Calculated properties

LuCl3 (R-3c, no. 167)
functional: r2SCAN+rVV10
E_f: -2.61 eV per atom
experiment: LuCl3 (C2/m): formation enthalpy -226 kcal/mol (298 K, critical evaluation of experiments)

ScCrN2 (Fd-3m, no. 227)
functional: r2SCAN+rVV10
E_f: -1.61 eV per atom

NaLaTc2O6 (Pmc21, no. 26)
functional: r²SCAN
E_f: -2.30 eV per atom

Ni3GaC (Pm-3m, no. 221)
functional: r²SCAN
E_f: -0.07 eV per atom

Na3Mn2S4 (C2/c)
functional: r²SCAN
E_f: -1.19 eV per atom

Tl2Cr3F9 (P1, no. 1)
functional: r2SCAN+U
E_f: -2.58 eV per atom

BaAgO2 (P4/mmm, no. 123)
functional: r²SCAN
E_f: -1.62 eV per atom

Mn4FeRh (P4/mmm, no. 123)
functional: r²SCAN
E_f: -0.17 eV per atom